DFT results

Ag2GeTe2S (space group Cmc2_1) / PBE0 / theoretical VBM–CBM gap: 1.4 eV
NbWSi (space group Pmmn) / PBEsol / incompressibility: 233 GPa
D03 AlFe3, (001) plane strained biaxially by +1% / HSE06 / cell volume per atom: 13 Å3/atom
kesterite ZnCu2GeS4, (100) plane strained biaxially by +3% / PBEsol / frequency of the lowest Γ-point optical mode (negative values denote imaginary frequencies): 82.28 cm⁻¹
AlCu2Pt (space group P4/mmm) / BLYP / theoretical VBM–CBM gap: 0.0 eV
V2MoRh (space group Fm-3m) / SG4 / cell volume per atom: 14 Å3/atom
MgSO4 (space group I-4), under uniaxial strain of +1% in the [001] direction / B1WC / theoretical minimum direct band gap: 7.424 eV / ΔE vs. the undeformed cell: 0.013 meV per atom / tension-positive uniaxial stress: 0.184 GPa
Cu2Pt3W (space group P4/mmm) / PET-OMAD-S (machine-learned potential) / cell volume per atom: 14 Å3/atom